HSEsol run on Co2Ga3Mn in P4/mmm, no. 123 (remark: doubtful: the cell isn't fully relaxed) finished: volume per atom = 12.3 Å³ per atom